Computed values

HSE06 on r2SCAN+rVV10 geometries predicts that an unsupported (101) nanosheet comprising 8 cationic layers of orthorhombic Pca21-HfO2 (polar axis c, with 1 × (F⁻ added on the positive face and H⁺ added on the negative face) per 36 Å² cell) (remark: not checked against measurements; sensitive to the arrangement of H) has a vacuum level difference between the polar faces (positive minus negative) of 0.99 eV and an IP − IP_bare (each from the bulk valence band edge and averaged over both faces) of -0.19 eV.

r2SCAN+rVV10 predicts that the reaction Ru(dmbd)(CO)3 → C9H9O3Ru* + H* (by C-H scission; Ru(dmbd)(CO)3 = tricarbonyl(2,3-dimethylbutadiene)ruthenium) at a full inhibitor layer of bis(dimethylamino)dimethylsilane (bound by SiMe2(NMe2)2 → SiC6H17N2* + ½ H2; 1.9 per nm²) on bare Ru(0001) (1.57 nm² cell) (remark: not checked against measurements; an unconfirmed saddle; the inhibitors move aside, over an unknown barrier) has a transition-state energy relative to the separated reactants of 0.73 eV, a reaction barrier from the adsorbed state of 1.28 eV and an ETS(inhibited) − ETS(uninhibited), each at its best site of 4.59 eV.

RPBE//r2SCAN+rVV10 gives the reaction NH2* + H2O2 → OOH* + NH3 (surface group's replacement) on amorphous Si2N2O with 1.7 NH2, 3.4 OH and 3.4 NH per nm² (1.18 nm² cell) (remark: not checked against measurements; its edge-sharing tetrahedra may be unusually reactive; one patch of a glass that a learned potential made) a reaction energy from separated reactants to separated products of -0.38 eV, a product-complex energy relative to the separated reactants (products adsorbed, not yet desorbed) of -0.43 eV and an E_des of the gaseous product of 0.05 eV.

r²SCAN gives a Ga atom (bonded to 4 O; 3.91 Å from the defect) at an O vacancy (charge 0; the missing O was bonded to 4 Zn; nearest metals Zn at 1.5 Å, Zn at 1.5 Å, Zn at 1.8 Å, Ga at 2.9 Å and Zn at 3.0 Å) in a-Ga-Zn-O (cation ratio Ga:Zn = 1:2) (remark: such values missed their lab check; a learned potential made the glass; the sign means little, as η is near 1) a quadrupole interaction constant C_Q of the ⁷¹Ga nucleus of 9.4 MHz and an asymmetry parameter η of the electric field gradient tensor of 0.90.

LAK on r2SCAN geometries predicts that an O atom (neighbours Ga at 1.79 Å (which has 4 O), Ga at 1.88 Å (3 O), Zn at 2.03 Å (6 O); 2.68 Å from the defect) at an O vacancy (charge 0; the missing O was bonded to 1 In and 2 Ga; nearest metals Ga at 1.2 Å, In at 1.9 Å, Ga at 2.1 Å, Ga at 3.3 Å and Zn at 3.4 Å) in amorphous multicomponent oxide with In, Ga and Zn cations in a mole ratio of 2:1:2 (remark: such values missed their lab check; a learned potential made the glass; it may ionize in a larger cell) has a C_Q (e²qQ/h) of ¹⁷O of 4.36 MHz and an asymmetry parameter η of the electric field gradient tensor of 0.72.

optB88-vdW//rev-vdW-DF2 predicts that Mo(NH2)Cp2 adsorbed on Mo/N-terminated β-Mo2N(001) (remark: the same calculation in rev-vdW-DF2 missed its lab check) has a formation energy w.r.t. Mo(s) + CH4(g) + NH3(g) + H2(g) of 8.09 eV.

r2SCAN with semicore states gives a Ga atom (bonded to 4 O at 1.83 to 1.88 Å) in amorphous multicomponent oxide with In, Ga and Zn cations in a mole ratio of 1:1:4 (defect-free, quenched sample 4) (remark: such values missed their lab check; a learned potential made the glass) a quadrupole interaction constant C_Q of the ⁷¹Ga nucleus of -17.8 MHz.

r²SCAN predicts that interstitial Fe next to interstitial H in diamond cubic Si in Fd-3m (net spin 2 μB at charge +1 and 3 μB at charge 0, in a metastable form at charge 0) (remark: one vibration describes it poorly; from an extrapolated curve; such values missed their lab check) has a dimensionless Huang–Rhys coupling constant S for the defect relaxing in charge state 0 from its charge +1 geometry of 8.4.

r2SCAN+rVV10 gives the 12-cation-layer unsupported (100) slab of anatase TiO2 (space group I41/amd) (bare) (remark: not checked against measurements) a separation of cation layers 7 and 8 (layer 1 at the face with the higher vacuum level) of 1.825 Å, a separation of cation layers 8 and 9 (layer 1 at the face with the higher vacuum level) of 1.976 Å, a separation of cation layers 9 and 10 (layer 1 at the face with the higher vacuum level) of 1.763 Å, a separation of cation layers 10 and 11 (layer 1 at the face with the higher vacuum level) of 2.095 Å and a separation of cation layers 11 and 12 (layer 1 at the face with the higher vacuum level) of 1.625 Å.

HSE gives a vacant O site with NH introduced, near the interface of amorphous HfO2 on amorphous In2O3 (5.4 Å into the amorphous HfO2 from interface 1) (remark: one site in one model; the passivant doesn't stay bonded at the defect; a nearby site is lower; a lower state of another sort isn't counted; includes a wider rearrangement of the stack; this method missed its lab check) a thermodynamic transition level ε(+4/+2) relative to the valence band maximum of amorphous In2O3 of 1.39 eV and a thermodynamic transition level ε(+2/0) relative to the valence band maximum of amorphous In2O3 of 1.50 eV.

HSE06-D3(BJ)//r2SCAN+rVV10 gives the reaction Ru(dmbd)(CO)3 → RuC9H10O3* (in which its C bonds to the surface's O; Ru(dmbd)(CO)3 = tricarbonyl(2,3-dimethylbutadiene)ruthenium) on hydroxylated monoclinic ZrO2(-111), with 4.5 bridging OH per nm² (1.33 nm² cell) (remark: r2SCAN+rVV10 missed its lab check on barriers) a reaction barrier from the adsorbed state of 1.07 eV and a transition-state energy relative to the separated reactants of -0.04 eV.

LAK ΔSCF on r2SCAN geometries gives a Zn atom (neighbours O at 1.89, 2.02 and 2.07 Å; H at 1.58 Å; nearest metal Zn at 2.86 Å; 1.58 Å from the defect) at interstitial H (charge -1; as H on metal; nearest metals Zn at 1.6 Å, Zn at 1.9 Å, Zn at 2.4 Å, Zn at 2.4 Å and Zn at 2.9 Å) in a-In-Zn-O (cation ratio In:Zn = 1:5) (remark: not checked against measurements; a learned potential made the glass; usually not the lowest form at this charge; without the cell's charged background, about 0.2 eV higher per unit of positive charge) a ΔBE(Zn 2p) relative to the Zn mean in the defect-free film of -0.07 eV.

r2SCAN with semicore states gives an O atom (bonded to 2 In and 1 Zn at 1.95 to 2.09 Å) in InGaZnO4 (amorphous, low density, 4.75 g/cm³) (defect-free, quenched sample 4) (remark: such values missed their lab check; a learned potential made the glass) a C_Q (e²qQ/h) of ¹⁷O of 5.46 MHz.

transition-state theory on r2SCAN+rVV10 predicts that the reaction [C4H7O2]* + HfCl4 → Cl* + [C4H7O2]HfCl3 at a full inhibitor layer of butanoic acid (bound by nPrCOOH + NH2* → C4H7O2* + NH3; 4.3 per nm²) on a-Si3N4 with an areal density of 4.3 per nm² for NH2 and 4.3 per nm² for NH (1.16 nm² cell, gas at 10 Pa) (remark: not checked against measurements; a higher saddle may lie on the way; an unconfirmed saddle; its edge-sharing tetrahedra may be unusually reactive; one patch of a glass that a learned potential made; the slab has a lower form; with estimated vibrations) has a lg(A/s⁻¹) for the forward reaction of the adsorbed reactant, T = 250 °C of 13.1 and a common logarithm of the forward reaction rate coefficient (per second, from the adsorbed state) at 250 °C of -15.6.

r2SCAN+rVV10 predicts that one H2 molecule in glassy SiO2 of low density (at one cell's bottleneck, in a ring of 8 Si and 8 O atoms, centred 2.79 Å from the nearest atom of the undisturbed glass, closest contact H to O 2.58 Å, at the transition state) (remark: the glass is a bond-switching model) has a QTAIM charge of the molecule of 0.00 e, a bond length r of the molecule of 0.744 Å, a largest single-atom displacement of the glass network of 0.07 Å and a glass deformation energy E_def of 0.00 eV.

rev-vdW-DF2 predicts that the elementary step CH2CHCO* + O* → CHCHCO* + OH* on Co(0001) (remark: not checked against measurements) has a reaction energy for separately adsorbed reactants and products of 0.19 eV.